Simulation summary

1. InGaZnO4 in the amorphous phase, H atom (neighbours Zn at 1.71 Å (which has 3 O), Zn at 2.00 Å (5 O); nearest O at 2.22 and 2.42 Å) with the most spin in its sphere at interstitial H (charge 0; as H on metal; nearest metals Zn at 1.7 Å, Zn at 2.0 Å, Ga at 2.7 Å, Zn at 2.9 Å and In at 3.2 Å): r2SCAN (remark: a learned potential made the glass; this form is never the stable one in HSE06) A_iso(¹H) 886 MHz, smallest-magnitude principal value of the ¹H hyperfine tensor 882 MHz, principal ¹H hyperfine coupling constant of intermediate magnitude 885 MHz, principal value of A(¹H) with the largest magnitude 890 MHz